compound  case  functional  remark  BE(C 1s) relative to E_vac of the surface prior to adsorption (single-line experimental calibration) [eV]
dehydrated amorphous SiO2 with strained, exposed Si sites and 1.4 free OH/nm²  C atom (in C2H4O; bonded to H, O and C, and to O of the surface) of reacted MeCHO (inserted into a surface Si-O bond), adsorbate coverage of 0.69 per nm²  HSE06 ΔSCF on r²SCAN+rVV10 geometries  its lab check passed, but had no case like this; one small patch, and a learned potential made the glass; the surface is metastable, as it has a lower form; other products may be lower  294.03